Computed values

With r2SCAN ΔSCF on r2SCAN+rVV10 geometries, we obtain for a B atom (in BCl; bonded to Cl, and to 2 O of the surface) of the adsorbed product of the step O-H* + O-BCl2* → (O)2BCl* + HCl (earlier: BCl3 binds at O-H and loses Cl as HCl) on hydroxylated α-Al$_{2}$O$_{3}$(0001) termination with 15.3 μ-OH/nm² (θ = 0.73 nm⁻²) (remark: its lab check passed, but had no case like this; the product may have lower forms) a core-level B 1s binding energy (from the vacuum level of the adsorbate-free surface, calibrated to one measured line) of 196.72 eV.
Calculations on a B atom (bonded to 3 Cl, and to 3 Cu of the surface) of intact adsorbed BCl3 on uncovered (111) face of copper (θ = 1.14 nm⁻²) with RPBE ΔSCF on r2SCAN+rVV10 geometries (remark: its lab check passed, but had no case like this) yield a core-level B 1s binding energy (from the Fermi level, calibrated to one measured line) of 191.74 eV.
With r2SCAN ΔSCF on r2SCAN+rVV10 geometries, we obtain for a B atom (in B2H5; bonded to 3 H and B, and to O of the surface) of the adsorbed product of the step O-H* + B2H6 → O-B2H5* + H2 on OH-terminated α-cristobalite SiO$_{2}$(101) bearing 4.9 single Si–OH groups per square nanometer (θ = 0.61 nm⁻²) (remark: its lab check passed, but had no case like this; the product may have lower forms) a core-level B 1s binding energy (from the vacuum level of the adsorbate-free surface, calibrated to one measured line) of 197.64 eV.
With RPBE ΔSCF on r2SCAN+rVV10 geometries, we obtain for a B atom (bonded to 4 H and B, and to Ti of the surface) of intact adsorbed B2H6 on pristine C54 TiSi$_{2}$(001) (θ = 0.64 nm⁻²) (remark: its lab check passed, but had no case like this; the thin slab distorts; the surface is metastable, as it has a lower form; at best metastable, as a reacted form is lower) a core-level B 1s binding energy (from the Fermi level, calibrated to one measured line) of 190.14 eV.
With RPBE ΔSCF on r2SCAN+rVV10 geometries, we obtain for a B atom (in BH2; bonded to 2 H, and to 3 Ru of the surface) of the adsorbed product of the step BH3 → BH2* + H* on uncovered (0001) face of ruthenium (θ = 0.99 nm⁻²) (remark: its lab check passed, but had no case like this; the product may have lower forms) a core-level B 1s binding energy (from the Fermi level, calibrated to one measured line) of 188.80 eV.
With r2SCAN ΔSCF on r2SCAN+rVV10 geometries, we obtain for a B atom (bonded to 3 O) of gaseous trimethoxyborane (B(OMe)3) (free molecule) a core-level B 1s binding energy (from the vacuum level, calibrated to one measured line) of 197.83 eV, a core-level B 1s binding-energy shift (relative to B bonded to 3 Cl in gaseous BCl3) of -2.15 eV, an initial-state part of the B 1s shift (relative to B bonded to 3 Cl in gaseous BCl3) of -2.92 eV and a final-state (screening) part of the B 1s shift (relative to B bonded to 3 Cl in gaseous BCl3) of 0.77 eV.
With HSE06 ΔSCF on r2SCAN+rVV10 geometries, we obtain for a B atom (in B2H5; bonded to 4 H and B) of reacted B2H6 (split into B2H5 (on O) and H (on Ga)) on amorphous InGaZnO4 with 6.9 OH per nm² (coverage 0.86 per nm²) (remark: its lab check passed, but had no case like this; one small patch, and a learned potential made the glass; the surface is metastable, as it has a lower form; other products may be lower) a core-level B 1s binding energy (from the vacuum level of the adsorbate-free surface, calibrated to one measured line) of 194.65 eV.
With r2SCAN ΔSCF on r2SCAN+rVV10 geometries, we obtain for a B atom (in BCl2; bonded to 2 Cl, and to O of the surface) of the adsorbed product of the step O-H* + BCl3 → O-BCl2* + HCl on Ge(100)(2×1) with 0.5 ML OH and 0.5 ML H paired on each dimer, with OH confined to one side of the row (θ = 0.78 nm⁻²) (remark: its lab check passed, but had no case like this; the product may have lower forms; less sure, as electrons probably drifted into a level that the hole pulls down) a core-level B 1s binding energy (from the vacuum level of the adsorbate-free surface, calibrated to one measured line) of 197.27 eV.